The complex formed by a vacancy on the N sublattice and substitutional C on the N site (V_N–C_N) in BN (space group F4̄3m) (net charge +2 e) was studied in DFT (r2SCAN) (remark: such values missed their lab check, which had only other elements), where its B 1s XPS binding energy shift from the pristine host (initial-state approximation, one atom 1.2 Å away from the defect center) equals 0.52 eV, its average change in boron 1s binding energy from its perfect-crystal value for 2 atoms 2.0 Å from the defect center (initial-state approximation) equals -0.04 eV, its average change in boron 1s binding energy from its perfect-crystal value for 2 atoms 2.3 Å from the defect center (initial-state approximation) equals 2.01 eV, its B 1s XPS binding energy shift from the pristine host (initial-state approximation, one atom 2.7 Å away from the defect center) equals 0.37 eV and its B 1s XPS binding energy shift from the pristine host (initial-state approximation, one atom 3.0 Å away from the defect center) equals 2.11 eV.